Crystal, Space group, System, Theory, Remark, Result
tetragonal AlZr₂Hf, #123, -, DFT (r2SCAN), -, DOS near E_F (about ±0.2 eV) 0.754 states/eV per atom; unscreened plasma energy averaged over polarisation directions 3.704 eV; Drude plasma frequency for light polarized in the basal plane 3.824 eV; c-axis unscreened plasma energy 3.450 eV; ρ_0λ averaged over transport directions 14.49 10⁻¹⁶ Ω m²; basal-plane ρλ 13.66 10⁻¹⁶ Ω m²
tetragonal PbAg₃Ba, #107, -, DFT (LDA), -, DOS near E_F (about ±0.2 eV) 0.472 states/eV per atom
tetragonal CaGeO, #129, lattice fixed to that of CaGeN, DFT (r2SCAN), -, DOS near E_F (about ±0.2 eV) 0.246 states/eV per atom; unscreened plasma energy averaged over polarisation directions 5.939 eV; Drude plasma frequency for light polarized in the basal plane 7.007 eV; c-axis unscreened plasma energy 2.760 eV; ρ_0λ averaged over transport directions 14.35 10⁻¹⁶ Ω m²; basal-plane ρλ 10.89 10⁻¹⁶ Ω m²
cubic ReGe, #198, -, DFT (PBEsol), -, DOS near E_F (about ±0.2 eV) 0.709 states/eV per atom
rhombohedral Hg₄SSeTe₂, #166, pressure: 1.5 GPa, SCAN, -, DOS near E_F (about ±0.2 eV) 0.562 states/eV per atom
cubic MoTiNb₂, #225, lattice fixed to that of Nb₂WMo, DFT (r2SCAN), -, DOS near E_F (about ±0.2 eV) 1.451 states/eV per atom; Fermi velocity averaged over the Fermi surface 4.518 10⁵ m/s; unscreened plasma energy averaged over polarisation directions 7.615 eV; ρ_0λ averaged over transport directions 4.510 10⁻¹⁶ Ω m²
tetragonal Si₅C, #119, -, r²SCAN+D3(BJ), -, DOS near E_F (about ±0.2 eV) 0.031 states/eV per atom
cubic Al₂In₆O, #225, -, DFT (PBEsol), -, DOS near E_F (about ±0.2 eV) 0.470 states/eV per atom
ε-SnAg₃, #59, -1.5% axial strain in the [010] direction, TM, doubtful, DOS near E_F (about ±0.2 eV) 0.252 states/eV per atom
tetragonal RhRuCa₂Ge₂, #115, lattice fixed to that of Sr₂RuRhGe₂, hybrid DFT (HSE06), -, DOS near E_F (about ±0.2 eV) 0.487 states/eV per atom
orthorhombic Fe₄Y₂Si₃Ge, #38, -, HISS+SOC, -, DOS near E_F (about ±0.2 eV) 0.413 states/eV per atom
tetragonal Ag₃Ti₅, #115, -, hybrid DFT (HSE06), -, DOS near E_F (about ±0.2 eV) 0.494 states/eV per atom; spin polarization P close to the Fermi level 27.83 %; maximum site-projected spin moment 1.335 μB